Crystal, Symmetry, Theory, Result
Ba4GaI2Br, P2/m, r²SCAN+rVV10, Vzz at the Ga nucleus 7.72 ×10²¹ V/m²; EFG asymmetry (Ga) 0.33; absolute value of eQV_zz/h at the gallium nucleus 31.9 MHz; highest zero-field quadrupole resonance frequency of the Ga nuclei 16.3 MHz; Vzz at the Br nucleus -3.56 ×10²¹ V/m²; EFG asymmetry (Br) 0.56
YSbS, I4/mmm, DFT (r2SCAN), avg. Bader charge (Y) 1.94 e; avg. Bader charge (Sb) -0.52 e; avg. Bader charge (S) -1.42 e